Simulation summary

CuAl(111) surface (space group C2/m), outer planes as cut: Cu2/Al/Al/Cu at depths of 0.0/0.3/0.4/1.1 Å, axes: 12.1 × 4.1 × 6.9 Å by rev-vdW-DF2 (remark: not checked against measurements) -> surface energy (at mid-range chemical potentials) 1.79 J/m2, surface energy (Al-poor limit) 1.76 J/m2, surface energy (Al-rich limit) 1.82 J/m2
Fe (iron) (space group Im-3m), cleavage along a (110) plane doped with Cu at Fe sites, 4.55 Cu per nm² or 1 per 4 primitive cells of the plane, neutral cell, cut between atomic planes 1.97 Å apart by RPBE on rescaled PBEsol geometries (remark: the same calculation in PBEsol missed its lab check) -> change in the relaxed work of separation per Cu atom (its segregation energy from the crystal to the new surface, negative if it embrittles) -0.67 eV, relative change in the relaxed work of separation (from the pure crystal's) -10.4 %
a-InGaZnO4 model prepared by cooling at 270 K/ps, O atom (neighbours Ga at 1.82 Å (which has 4 O), In at 2.14 Å (5 O), In at 2.20 Å (6 O)), defect-free, quenched sample 4 by HSE06 ΔSCF on r2SCAN geometries (remark: not checked against measurements; a learned potential made the glass) -> core-level O 1s binding-energy shift (relative to its element's mean in the defect-free film) -0.44 eV
(-111)-oriented monoclinic HfO2 after surface hydroxylation (2.3 × 10¹⁴ terminal and 2.3 × 10¹⁴ bridging OH groups/cm²), C atom (in C8H11O2Si; bonded to 3 H and O; one of 2 alike) of the adsorbed product of the step O-H* + SiPh(OMe)3 → O-SiPh(OMe)2* + MeOH, coverage 0.76 per nm² by PBEsol ΔSCF on r2SCAN+rVV10 geometries (remark: not checked against measurements; the product may have lower forms) -> core-level C 1s binding-energy shift (relative to C bonded to 3 H and O in gaseous SiPh(OMe)3) -1.22 eV
an isolated pair of neutral Ge and Cd atoms, lowest electronic state found, relative to the separate atoms by scalar-relativistic ωB97M-V (remark: not checked against measurements) -> interaction energy (0.3 Å apart) 9451.7 eV, interaction energy (0.4 Å apart) 4449.5 eV, interaction energy (0.45 Å apart) 3182.1 eV, interaction energy (0.5 Å apart) 2262.0 eV, interaction energy (0.6 Å apart) 1222.3 eV, interaction energy (0.7 Å apart) 719.8 eV
initially bare Al(100), after adsorbing 6.3 Cl per nm², 1.27 nm² cell by rev-vdW-DF2//r2SCAN+rVV10 (remark: a rebuilt layer, which a real surface needn't reach; r2SCAN+rVV10 missed its lab check on level shifts) -> work function 5.49 eV, change in work function from the unmodified surface 1.05 eV
the aqueous cleavage of the Si-N bond of SiF3-N(SiH3)2 (a cluster model of silicon nitride) by two HF, 3 further explicit waters, etchant at 1 mol/L, its parts already together, associative path by PBE0-D3(BJ)/SMD//B3LYP-D4 (remark: this method missed its lab check; the change with temperature is unreliable; ωB97M-V's Si-N barriers are far below those from measured etch rates) -> log10 of the Eyring rate per bond in s⁻¹ (80 °C, 1 mol/L of preassociated etchant) 4.7
complexation reaction [La(H2O)9]³⁺ + C2H6O7P2²⁻ = [La(C2H6O7P2)(H2O)6]⁺ + 3 H2O in water, ligand, in any protonation state: 1-hydroxyethane-1,1-diphosphonate by PBE0-D3(BJ)/SMD//B3LYP-D4 with 12 explicit outer waters (remark: the same calculation in ωB97M-V/SMD missed its lab check; the method's mean absolute error on like measurements is 2.2 log units) -> log10 of the binding constant at 25 °C 11.8
aqueous cleavage of the Sn-O bond of Sn(OH)3-OZn(OH)(H2O)2 (a cluster model of an oxide of In, Ga, Zn or Sn, such as IGZO or ITO) by HF2⁻, 3 further explicit waters, etchant at 1 mol/L, a path on which the metal first binds the new group by PBE0-D3(BJ)/SMD//B3LYP-D4 (remark: this method missed its lab check; the metal has fewer neighbors than in many solids, so may react far more easily than its film; the metal may hold too few waters; ωB97M-V's barriers on metals are below measured ones; forms with a further bridge, which can be much lower, were left out) -> Gibbs energy barrier at 25 °C (largest rise from the reactants or any minimum reached first, even off the path) 60.3 kJ/mol, log10 of the Eyring rate per bond in s⁻¹ (25 °C, 1 mol/L of etchant) 2.2
zinc blende indium phosphide (space group F-43m), (H(i)–C(P)) defect complex, charge 0, C3v symmetry, atom: the defect's C, with 1 H and 3 In as neighbours by DFT (r2SCAN) -> on-site force constant (stiffest axis, with all other atoms held) 31.7 eV/Å², on-site force constant (middle axis, with all other atoms held) 13.3 eV/Å², on-site force constant (softest axis, with all other atoms held) 13.3 eV/Å²
HfSiO4 (space group I41/amd), B on Si's site next to F on O's site, charge 0, Cs symmetry, atom: the defect's B, with 3 O as neighbours by DFT (r2SCAN) -> single-atom (Einstein) wavenumber (stiffest axis, with all other atoms held) 1072 cm-1, single-atom (Einstein) wavenumber (middle axis, with all other atoms held) 961 cm-1, single-atom (Einstein) wavenumber (softest axis, with all other atoms held) 606 cm-1
the reaction Co(EtCp)2* → Co(cyclo[C(CHCH3)CHCHCHCH])(EtCp)* + H* on Si-terminated CoSi2(111) by harmonic transition-state theory on RPBE//rev-vdW-DF2 (remark: the barrier may be too low, as DFT didn't follow the whole path) -> log10 of the forward rate constant in s⁻¹ (200 °C) -2.3, log10 of the forward rate constant in s⁻¹ (300 °C) 0.3, log10 of the forward rate constant in s⁻¹ (400 °C) 2.2, log10 of the backward rate constant in s⁻¹ (300 °C, per site at unit coverages) 2.6, log10 of the reaction probability per collision from the gas (300 °C) -15.1
bare ruthenium(0001), reaction Si(OH)(OtBu)3 → C12H27O4Si* + H* (by O-H scission; Si(OH)(OtBu)3 = tris(tert-butoxy)(hydroxy)silane), 1.01 nm² cell by rev-vdW-DF2//r2SCAN+rVV10 (remark: r2SCAN+rVV10 missed its lab check on barriers; crowded by its periodic images) -> activation barrier (from the adsorbed state) 0.53 eV, transition-state energy (relative to the separated reactants) -0.86 eV
an adatom of Mo on free-standing monolayer 1T-PtS2 by r2SCAN+rVV10 (remark: the same atoms are lower as another defect; not checked against measurements) -> formation energy when neutral (from bcc Mo) 2.84 eV
N(ads) on bare RuO2(110), atomic adsorption, coverage 0.85 per nm², reacted: NO (with O from the surface, on Ru) by RPBE (remark: the same calculation in r2SCAN+rVV10 missed its lab check; the slab's magnetism is unchecked; other products may be lower) -> reactive adsorption energy from the gas (negative if exothermic) -4.35 eV
tetragonal P42/nmc Hf0.5Zr0.5O2 with B substituting 6.25% of the cation sites and charge-compensating vacancies on 1.56% of the O sites, stress-free, one quasi-random Hf15Zr15B2O63 cell by HSE06 on r2SCAN+rVV10 geometries (remark: not checked against measurements; the tetragonal cell is distorted, and is tetragonal only on average) -> calculated band gap (counting any defect levels) 5.58 eV
gaseous SiF3(SMe)⁻, doublet, in loosely held pieces, anion of: trifluoro(methanethiolato)silane by ωB97X-D3(BJ) -> Hirshfeld charge on the Si atom 0.37 e, Hirshfeld charge on each F atom -0.24 e, Hirshfeld spin population on the Si atom 0.00, Hirshfeld spin population on each F atom 0.00
bare W(110), reaction MoCp2H2 → MoH(C5H5)2* + H* (MoCp2H2 = bis(cyclopentadienyl)dihydridomolybdenum) at a full inhibitor layer of aniline (bound by aniline → C6H6N* + ½ H2; 2.0 per nm²), 1.48 nm² cell by optB88-vdW//r2SCAN+rVV10 (remark: not checked against measurements; a spectator ligand has slipped on or left its metal; from a constrained structure, not a true saddle) -> transition-state energy (relative to the separated reactants) 0.15 eV, activation barrier (from the adsorbed state) 1.36 eV, shift of the transition-state energy by the inhibitor (inhibited less uninhibited surface, each at its best site) 4.41 eV
missing O atom near the interface of amorphous Al2O3 with amorphous SiO2, 1.7 Å into the amorphous SiO2 from interface 1, at a site bonded to 2 Si, Fermi level at the VBM of amorphous Al2O3, against O2 molecules by DFT (r2SCAN) (remark: one site in one model; not checked against measurements) -> formation energy (charge +1) 3.60 eV, formation energy (charge 0) 5.11 eV
abstraction reaction MoOF4 + H → MoOF3 + HF in the gas phase by r2SCAN-D4 on a saddle from the learned potential OrbMol-v2 (remark: not checked against measurements; DFT didn't confirm this saddle) -> transition-state electronic energy relative to the separated reactants (doublet path) 48.4 kJ/mol
IrO(MeCp) adsorbed on Ir(211) by optB88-vdW//rev-vdW-DF2 (remark: the same calculation in rev-vdW-DF2 missed its lab check) -> formation energy (against Ir(s), CH4(g), H2O(g) and H2(g)) 4.81 eV
reaction [PbF2(H2O)](aq) ⇌ [PbF2(OH)]⁻(aq) + H⁺(aq) by ωB97M-V/SMD//B3LYP-D4 with no outer waters and a literature proton hydration energy (remark: this method missed its lab check; the method's mean absolute error on like measurements is 4.1 log units) -> pKa at 25 °C 10.1, standard Gibbs energy of reaction at 25 °C 57.5 kJ/mol
amorphous Ta50Si20N30 with one tantalum atom removed, mean over sites by RPBE on r2SCAN geometries (remark: not checked against measurements; a learned potential made the glass; sites were chosen for an easy hop of the host's atom) -> barrier for a neighbouring Ta atom to hop in 1.61 eV
reaction BBr3(g) + SiH4(g) → BBr2SiH3(g) + HBr(g) by ωB97X-D3(BJ) -> B-Br distance (reacting bond in the first reactant) 1.89 Å, B-Br Mayer bond order (reacting bond in the first reactant) 1.38, Hirshfeld charge on the B in the first reactant 0.09 e, H-Si distance (reacting bond in the second reactant) 1.48 Å, H-Si Mayer bond order (reacting bond in the second reactant) 0.96
gas-phase reaction BMe2(O2CH) → BHMe2 + CO2 by ωB97M(2)//PBE0-D3(BJ) (remark: not checked against measurements) -> reaction enthalpy at 298 K 75.8 kJ/mol
Mn_W+V_S defect complex in free-standing 2H-WS2 single layer by hybrid DFT (HSE06) (remark: a hybrid suits the metal reservoir poorly; not checked against measurements) -> formation energy when neutral (from α-Mn, bcc W and α-S) 4.66 eV
amorphous phase of In-Ga-Zn-O with 2:1:1 cation stoichiometry, nearest metal to an H on metal at an O vacancy holding two H (charge 0) by HSE06 on r2SCAN geometries (remark: such values missed their lab check, which had only other elements; a learned potential made the glass; some sites include a lasting rearrangement of the glass) -> size of the quadrupole coupling C_Q of ¹¹⁵In (mean over 5 sites where that is In) 252 MHz, size of the quadrupole coupling C_Q of ¹¹⁵In (lowest of 5 sites where that is In) 121 MHz, size of the quadrupole coupling C_Q of ¹¹⁵In (highest of 5 sites where that is In) 351 MHz, scatter (1σ) of the size of the quadrupole coupling C_Q of ¹¹⁵In (over 5 sites where that is In) 95 MHz
low-cristobalite SiO2 (101) facet terminated by single silanols at 4.9/nm², C atom (in a molecule with no bond to the surface; bonded to H, 2 C and Co; one of 5 alike) of intact adsorbed CoCp(CO)2, coverage 0.61 per nm² by HSE06 ΔSCF on r2SCAN+rVV10 geometries (remark: not checked against measurements) -> core-level C 1s binding-energy shift (relative to C bonded to H, 2 C and Co in gaseous CoCp(CO)2) -0.05 eV
Si(001)-(2×1)-H surface with the in-plane lattice strained +1.5% from its unstrained value, reaction Ge2H6(g) + H* → GeH3* + GeH4(g) (exchange with a surface group; the molecule's Ge atom gives one of its own H atoms to the leaving group, and takes the surface's) at a surface Si atom, 2.44 nm² cell by r2SCAN+rVV10 -> zero-point correction to the activation barrier (from the adsorbed state) -0.10 eV, zero-point correction to the transition-state energy (relative to the separated reactants) -0.07 eV, zero-point correction to the adsorption energy before reaction 0.02 eV, zero-point correction to the reaction energy (from the separated reactants to the separated products) -0.02 eV
amorphous Al2O3 with 7.2 OH per nm², reaction O-H* + MoCl5 → O-MoCl4* + HCl at a full inhibitor layer of iodoethane (bound by EtI + H* → C2H5* + HI; 4.5 per nm²), less one molecule per cell,, 1.11 nm² cell by rev-vdW-DF2//r2SCAN+rVV10 (remark: not checked against measurements; one patch of a glass that a learned potential made; the slab has a lower form) -> transition-state energy (relative to the separated reactants) 0.13 eV, activation barrier (from the adsorbed state) 0.75 eV, shift of the transition-state energy by the inhibitor (inhibited less uninhibited surface, each at its best site) 1.14 eV, reaction energy (from the separated reactants to the adsorbed products) -0.82 eV, reaction energy (from the separated reactants to the separated products) -0.61 eV
germanium-I, diffusion of interstitial Ga, path: the lowest for long-range travel, charge +1 by DFT (PBEsol) (remark: the same calculation in r2SCAN missed its lab check) -> lowest principal value of the saddle's elastic dipole less the ground state's orientation average (positive if it expands the crystal) -4.8 eV, middle principal value of the saddle's elastic dipole less the ground state's orientation average (positive if it expands the crystal) 5.4 eV, highest principal value of the saddle's elastic dipole less the ground state's orientation average (positive if it expands the crystal) 5.4 eV
CsCl-type MgRh by r2SCAN with spin–orbit coupling + Boltzmann transport (remark: the same calculation in r2SCAN missed its lab check) -> phonon-limited resistivity at 295 K 4.39 μΩ cm, phonon-limited resistivity at 373 K 5.67 μΩ cm, phonon-limited resistivity at 673 K 10.7 μΩ cm